| compound | symmetry | case | functional | remark | surface energy per unit area [J/m²] |
|---|---|---|---|---|---|
| (105)-oriented Zn₂MnCa₂As₂O₂ surface | I4/mmm, No. 139 | - | DFT-r2SCAN | - | 0.70 |
| CsZnGaF6 | Imma | (110) surface | DFT-r2SCAN | - | 0.55 |
| Ag8Au3 | C2/m | (112) surface | DFT-r2SCAN | - | 1.00 |
| (102)-oriented InAgSeS surface | I2₁2₁2₁, No. 24 | - | r²SCAN+rVV10 | - | 0.54 |
| (221)-oriented Au₅Ag₃ surface | Cmmm, No. 65 | - | DFT-r2SCAN | - | 0.91 |
| (101̄1)-oriented In₄YLi₃ surface | R3̄m, No. 166 | - | r²SCAN+rVV10 | perhaps lowered by a distortion | 0.91 |
| (011̄3)-oriented Ga₃Ca₂Ge surface | P3m1, No. 156 | - | DFT-r2SCAN | - | 0.88 |
| (011̄8)-oriented VTi₃C₃N surface | R3m, No. 160 | - | DFT-r2SCAN | - | 1.58 |
| (011)-oriented SbTe₅ surface | P2/m, No. 10 | - | r²SCAN+rVV10 | perhaps lowered by a distortion | 0.32 |
| Mo7Tc | P4/mmm | (211) surface | DFT-r2SCAN | - | 3.20 |
| Mg2ZnS3 | Cc | (33-1) surface | DFT-r2SCAN | - | 0.63 |
| (010)-oriented strontium metavanadate surface | Pnma, No. 62 | - | DFT-r2SCAN | - | 0.63 |
| (213̄1)-oriented Al₆Fe₁₀B surface | P3̄1m, No. 162 | - | DFT-r2SCAN | - | 2.09 |
| (103)-oriented Pd₉Mn₂Y surface | P4/mmm, No. 123 | - | DFT-r2SCAN | - | 1.69 |
| LiTlPbO4 | Imma | (121) surface | DFT-r2SCAN | - | 0.79 |
| (1̄13)-oriented TiCa₄N₄ surface | P1̄, No. 2 | - | r²SCAN+rVV10 | - | 1.25 |